DFT results

Crystal	Case	Theory	Remark	Result
amorphous Ga-Zn mixed oxide with a molar Ga-to-Zn ratio of 1:1	Ga atom (bonded to 4 O; 3.80 Å from the defect) at an O vacancy holding one H (charge +1; as H on metal; the missing O was bonded to 1 Ga and 2 Zn; nearest metals Zn at 1.6 Å, Zn at 1.9 Å, Ga at 2.8 Å, Ga at 3.2 Å and Ga at 3.4 Å)	r2SCAN meta-GGA	not checked against measurements; a learned potential made the glass; includes a lasting rearrangement of the glass; without the cell's charged background, about 0.2 eV higher per unit of positive charge; with the core hole its sign may differ	initial-state gallium 1s core-electron binding energy minus its mean value in the film without defects 0.39 eV; initial-state ΔBE(Ga 1s) vs. the same atom without the defect -0.03 eV
wurtzite AlN co-doped with Li (8.33% of cation sites) and Ta (8.33% of cation sites)	stress-free, single Al₄₀Li₄Ta₄N₄₈ special quasirandom structure, collective polarization reversal through the hexagonal-BN-like intermediate	DFT (PBEsol)	the same calculation in r2SCAN+rVV10 missed its lab check; real films switch at far lower fields	Ec,int from the path's maximum slope, forward direction 9.9 MV/cm; intrinsic coercive field from the maximum slope of the switching path, backward 10.5 MV/cm